Calculated properties

bare Cu2O (111) substrate, surface Cu atom (bonded to O, and to Br of the adsorbate; 0.6 Å below the adsorbate-free surface's top heavy atom) beside reacted HBr (split into Br (on Cu) and H (on O)), adsorbate coverage of 0.81 per nm²
functional: r2SCAN ΔSCF on r2SCAN+rVV10 geometries
remark: its lab check passed, but had no case like this; another termination may be more stable; the surface is metastable, as it has a lower form; includes a rearrangement of the slab; other products may be lower; less sure for a transition metal in a compound
XPS chemical shift of Cu 2p3/2 from the substrate component: 0.22 eV
initial-state component of the Cu 2p3/2 binding energy shift with respect to the substrate line: -0.16 eV
final-state contribution to the Cu 2p3/2 core-level shift relative to the substrate peak: 0.38 eV